Simulation summary

1. diamond-cubic Ge (Fd3̄m), complex of a substitutional P atom and a substitutional As atom, at the measured lattice, charge 0, atom: As with 3 Ge at 2.47 Å, part of the defect: PBEsol ΔSCF on r2SCAN geometries (remark: such values missed their lab check; one k-point can split like atoms by about 0.3 eV; less sure, as charge may have moved towards the hole) core-level As 3d binding-energy shift (relative to As on Ge's site at charge +1) -0.89 eV
2. wurtzite GaN (P6₃mc), complex of substitutional As on the N site and substitutional As on the N site, charge +2, atom: As with 4 Ga at 2.31 to 2.49 Å and 1 As at 2.55 Å, part of the defect: HSE06 ΔSCF on r2SCAN geometries (remark: such values missed their lab check) core-level As 3d binding-energy shift (relative to As on Ga's site at charge +2) -3.11 eV
3. zinc-blende GaAs (F-43m), F on As's site, charge 0, atom: As with 4 Ga at 2.47 to 2.50 Å, 3.9 Å from the defect: HSE06 ΔSCF on r2SCAN geometries (remark: such values missed their lab check; one k-point can split like atoms by about 0.3 eV) core-level As 3d binding-energy shift (relative to the perfect crystal) 0.11 eV
4. cubic BAs (F-43m), C on As's site, charge -1, atom: As with 4 B at 2.06 to 2.14 Å, 3.3 Å from the defect: HSE06 ΔSCF on r2SCAN geometries (remark: such values missed their lab check) core-level As 3d binding-energy shift (relative to the perfect crystal) -0.50 eV
5. Al2O3 on As-terminated In0.5Ga0.5As(001), As atom (bonded to 2 Ga at 2.48 to 2.50 Å and 2 In at 2.62 to 2.63 Å; 9.7 Å into the In0.5Ga0.5As from the interface) in a stack: HSE06 ΔSCF (remark: atoms' shifts narrowly missed their lab check; one small model of the interface; the alloy is an ordered stand-in) core-level As 3d binding-energy shift (relative to the mean line inside the In0.5Ga0.5As) 0.00 eV
6. c-Si, complex of a substitutional Sb atom and a substitutional As atom, charge 0, atom: As with 3 Si at 2.35 to 2.36 Å, part of the defect: r2SCAN ΔSCF (remark: such values missed their lab check; one k-point can split like atoms by about 0.3 eV) core-level As 3d binding-energy shift (relative to As on Si's site at charge +1) -1.42 eV, initial-state part of the As 3d shift (relative to As on Si's site at charge +1) -1.20 eV, final-state (screening) part of the As 3d shift (relative to As on Si's site at charge +1) -0.22 eV